Calculated properties

| Crystal | System | Functional | Remark | Cation interlayer relaxation Δd_13,14 vs. bulk (counted from the P+ surface) [%] | Cation interlayer relaxation Δd_14,15 vs. bulk (counted from the P+ surface) [%] | Cation interlayer relaxation Δd_15,16 vs. bulk (counted from the P+ surface) [%] |
|---|---|---|---|---|---|---|
| a free-standing (101) film of 16 cation layers cut from polar orthorhombic (Pca21) Hf0.5Zr0.5O2 | polar axis c, Hf and Zr in alternate planes, bare | r2SCAN+rVV10 | this method missed its lab check; it may have no barrier to the lower form; only metastable | 1.1 | 12.8 | -18.0 |